DFT results

BiSb3SeTe5 (Cm), -3% biaxial strain in the (001) plane / PBEsol+D3 / theoretical band gap 0.23 eV
Ruddlesden–Popper Li2SrTa2O7 (I4/mmm, No. 139), (001) plane strained biaxially by +2.4% / LDA / E(ε) − E(0) 15.85 meV atom⁻¹ / average in-plane stress (σ_xx + σ_yy)/2 (tensile > 0) 9.180 GPa
tetragonal WMoO5 (tungsten molybdenum oxide) (I4mm, No. 107) / LAK / density of electronic states g(E) within roughly 0.2 eV on either side of the Fermi level 0.418 states/eV per atom
tetragonal strontium oxide (P4/nmm, No. 129) / WC (remark: doubtful: it includes the strain energy of another functional's geometry) / relative energy vs. the P63/mmc polymorph 185.8 meV atom⁻¹